The reaction Si-O + HCl → Si-Cl + H-O of one molecule with one Si-O bond in F-doped silicon oxide (SiOF) with 7 at.% F (amorphous Si36F8O68 model) (attack on the Si of an SiO4 unit at one 1.63 Å bond chosen for a low saddle point, leaving O shared by 2 Si with a bridging angle of 132°) was studied in PBE0-D3(BJ) on r2SCAN+rVV10 geometries (remark: barely checked against measurements; the glass is a bond-switching model; probably about 0.2 eV too low, to judge by coupled cluster on molecules; the highest of 2 saddles), where its energy of the activated complex relative to the free gas and the bare glass equals 0.88 eV and its activation energy E_a from the lowest-energy pre-reaction state at the bond equals 1.33 eV.
The reaction SiH2* → SiH* + H* (decomposition of an adsorbed fragment; the group's H moves to a surface Si atom that is two bonds from its site) bridging the two atoms of one dimer (Si and Si) on otherwise clean silicon (001)-2×1 surface with one carbon atom just beneath the site (surface supercell of 2.36 nm²) was studied in rev-vdW-DF2//r2SCAN+rVV10 (remark: not checked against measurements), where its E_rxn equals -0.46 eV.